Calculated properties

An O atom (of a hydroxyl; neighbours In at 2.13 Å (which has 6 O), In at 2.19 Å (5 O), In at 2.30 Å (6 O); H at 1.000 Å; 1.0 Å from the defect) at interstitial H (charge +1; as a hydroxyl; nearest metals Ga at 2.5 Å, In at 2.6 Å, In at 2.6 Å, In at 2.9 Å and In at 2.9 Å) in non-crystalline In-Ga oxide of metal composition In:Ga = 1:2 (1 eV line broadening, absolute energy scale set by the measured peak of ZnO) was studied in r2SCAN with a full core hole (remark: not checked against measurements; a learned potential made the glass; includes a lasting rearrangement of the glass), where its X-ray absorption cross-section σ at O K-edge peak 1 of 3 equals 0.64 Mb, its O K-edge absorption cross section at the 2nd of 3 peaks equals 1.22 Mb and its absolute height of the 3rd of 3 oxygen K-edge absorption peaks equals 0.43 Mb.

gaseous TeCl(NiPr2) (name: chloro(diisopropylamido)tellurium) was studied in binary-encounter-Bethe (BEB) theory on Hartree-Fock orbitals with an ωB97M-V threshold (remark: not checked against measurements), where its total ionization cross section at an incident electron energy of 10 eV equals 0.635 Å², its total ionization cross section at an incident electron energy of 12 eV equals 1.52 Å², its total ionization cross section at an incident electron energy of 15 eV equals 3.88 Å², its total ionization cross section at an incident electron energy of 20 eV equals 9.52 Å², its total ionization cross section at an incident electron energy of 30 eV equals 17.6 Å² and its total ionization cross section at an incident electron energy of 50 eV equals 24.2 Å².

The band of the Si-O stretch of OH bonded to Si (mixed with the motion of the slab's own bonds; 3 modes per cell) at the reacting site before the step O-HfBr3* + H2O → O-HfBr2(OH)* + HBr (earlier: HfBr4 binds at O-H and loses Br as HBr) on OH-terminated α-cristobalite SiO2(101) with 4.9 single Si-OH groups per nm² (cell area 1.6 nm²) was studied in r2SCAN+rVV10 (remark: not checked against measurements), where its integrated IR absorption intensity per cell, polarised along the surface normal equals 34 km/mol.

Within DFT-r2SCAN, a Zn atom (bonded to 4 O; 3.53 Å from the defect) at interstitial H (charge -1; as H on metal; nearest metals Ga at 1.7 Å, Zn at 1.8 Å, Ga at 2.8 Å, Ga at 3.0 Å and Ga at 3.1 Å) in a-InGaZnO (In:Ga:Zn = 1:4:1) (remark: such values missed their lab check; a learned potential made the glass; usually not the lowest form at this charge) is found to have a zinc-67 quadrupolar coupling C_Q of -24.9 MHz and an asymmetry ηQ of the quadrupole coupling tensor of 0.58.

Within PBEsol on HSE06 geometries, the O–Ge complex (O_{N}–Ge_{Al}) in w-aluminium nitride (charge -1, spin 1/2, about C1 symmetry, nucleus: Ge with 2 N at 1.98 to 2.02 Å, part of the defect and with the most spin) (remark: this charge is never the stable one) is found to have a ⁷³Ge quadrupolar coupling constant of -40.6 MHz and an integrated spin magnetization in the atom's Voronoi volume of 0.314 electrons.

The Ti–C complex (Ti_{Si}–C_{Si}) in beta-trisilicon tetranitride (charge -1, spin 1/2, about Cs symmetry, nucleus: Ti with 5 N at 1.93 to 2.42 Å, part of the defect and with the most spin) was studied in PBEsol on HSE06 geometries (remark: transition-metal guests' couplings missed their lab check; the orbital term is left out, and may be large), where its ⁴⁷Ti anisotropic hyperfine coupling b (A∥ = a + 2b) equals -11.7 MHz.

the reaction Rh(CH2CHCHCH2)(Cp)* → Rh(cyclo[CCHCHCHCH])(CH2CHCHCH2)* + H* on Rh(111) precovered with 12.7 H per nm² (surface cell area 1.57 nm²) was studied in harmonic transition-state theory on r2SCAN+rVV10//rev-vdW-DF2 (remark: the same calculation in rev-vdW-DF2 missed its lab check on clean surfaces' barriers; an adsorbate's ring lies on the surface, and has nearly left its metal; an adsorbed state may be short-lived; the barrier may be too high, as the path starts above the reactants' lowest state; the slab's lower magnetic state isn't used; may be too fast, as any rise to the separated fragments isn't counted), where its lg(k_fwd/s⁻¹) at 200 °C equals -1.0, its lg(k_fwd/s⁻¹) at 300 °C equals 1.7 and its lg(k_fwd/s⁻¹) at 400 °C equals 3.6.

yttrium on hafnium's site in a stack of monoclinic HfO2(010) sandwiched between TiN(001) electrodes with 7.5 more oxygen atoms per nm² (site in the monoclinic-phase HfO2 film with 7 O bonds, 3.1 Å from the electrode's outermost plane at interface 1, 9.4×10¹³ cm⁻²) was studied in DFT-r2SCAN (remark: one site in one model; includes a wider rearrangement of the stack; not checked against measurements), where its formation energy at the electrode Fermi level, referenced to hcp Y and hcp Hf equals 0.62 eV.

The reaction O-Zr(C5H5)(NMe2)2* + H2O → O-Zr(C5H5)(NMe2)(OH)* + HNMe2 (co-reactant's ligand exchange; following O-H* + ZrCp(NMe2)3 → O-Zr(C5H5)(NMe2)2* + HNMe2; the grafted Zr is bonded to two O of the surface) on amorphous InGaZnO4 with 6.9 OH per nm² (1.16 nm² cell) was studied in HSE06-D3(BJ)//r2SCAN+rVV10 (remark: not checked against measurements; one patch of a glass that a learned potential made), where its adsorption energy before reaction (negative if bound) equals -0.92 eV, its energy of the separated products relative to the separated reactants equals 0.58 eV, its energy of reaction from isolated reactants to isolated products, at the best site identified equals -0.47 eV, its energy of the adsorbed products relative to the separated reactants, before desorption equals -1.05 eV and its product desorption energy equals 1.64 eV.

Within ωB97M-V/SMD//B3LYP-D4, the transition state in the aqueous oxidation of the Ge-H bond of Ge(SiH3)3-H (a cluster model of SiGe) by H2O2 with HF (3 further explicit waters, etchant at 1 mol/L, its parts already together, one-step oxidation; at this point: Ge-O forms, H-O forms, Ge-H breaks, O-O breaks and H transfer) (remark: probably too high, as this functional overestimates saddles with a long O-O bond) is found to have a Wiberg bond index (WBI) for the Ge-H bond to the departing group of 0.65, a central Ge atomic charge (IAO) of -0.08 e, an IAO charge on the leaving H of 0.04 e and a Wiberg bond index of the forming Ge–O bond of 0.12.

Within DFT-r2SCAN, interstitial vanadium diffusion in columbium carbide [Fm-3m] is found to have a Bader atomic charge of vanadium in the transition-state configuration of 1.00 e, a magnetic moment of V at the transition state of 0 Bohr magnetons, a defect relaxation volume in the saddle-point configuration of 19.2 Å^3, a closest V-C contact in the saddle-point configuration of 1.88 Å and a closest V-Nb contact in the saddle-point configuration of 2.05 Å.

Within optB88-vdW//rev-vdW-DF2, Ni(CH2CHCH2)2 adsorbed on the CH2CHCH2-precovered Si-terminated NiSi2(111) surface (5.2 CH2CHCH2/nm²) (surface cell area 1.15 nm²) (remark: the same calculation in rev-vdW-DF2 missed its lab check on clean surfaces; the surface itself rearranges; it may split as it lands; the layer has a lower arrangement that the search missed; the search may have missed a lower arrangement of the layer; it binds differently on the clean surface) is found to have a weakening of adsorption relative to the clean surface (positive if weaker) of 2.18 eV.

A Ga atom (bonded to 4 O; 2.50 Å from the defect) at an O vacancy (charge +2; the missing O was bonded to 3 Ga; nearest metals Ga at 2.0 Å, Ga at 2.5 Å, Ga at 3.1 Å, Ga at 3.5 Å and Ga at 3.5 Å) in non-crystalline Ga-Zn oxide of metal composition Ga:Zn = 2:1 was studied in LAK on r2SCAN geometries (remark: such values missed their lab check; a learned potential made the glass), where its quadrupole interaction constant C_Q of the ⁷¹Ga nucleus equals 16.9 MHz.

F-43m ZnSe containing 6.9×10²⁰ cm⁻³ of Na_Zn defects (3.12% of Zn sites) (periodic dopants in charge state q = 0, undoped lattice parameters from r2SCAN, w/o SOC) was studied in HSE06 on r2SCAN geometries (remark: this method missed its lab check), where its absorption-edge blueshift equals 0.273 eV, its hole optical mass equals 0.740 m_0 and its ħω_p equals 1.13 eV.

A Ga atom (bonded to 5 O; 3.92 Å from the defect) at an O vacancy (charge 0; the missing O was bonded to 1 In and 2 Ga; nearest metals Ga at 1.5 Å, In at 1.9 Å, Ga at 2.4 Å, Ga at 3.3 Å and Ga at 3.7 Å) in a-InGaZnO (In:Ga:Zn = 2:3:1) was studied in DFT-r2SCAN (remark: such values missed their lab check; a learned potential made the glass), where its quadrupole interaction constant C_Q of the ⁷¹Ga nucleus equals -36.0 MHz and its asymmetry ηQ of the quadrupole coupling tensor equals 0.45.

subsurface sulfur occupying an interstitial position in Si-terminated TaSi2(10-12) (1.0 sulfur atoms per nm², in the most stable of the sites lying up to 2.15 Å under the surface) was studied in rev-vdW-DF2 (remark: this method missed its lab check on pure metals; a host atom moved far off its site; metastable, as a structure with a displaced host atom lies over 1 eV lower), where its absorption energy (S referenced to gas-phase H2S − H2, negative = exothermic) equals 3.10 eV and its energy with respect to surface-adsorbed S equals 5.35 eV.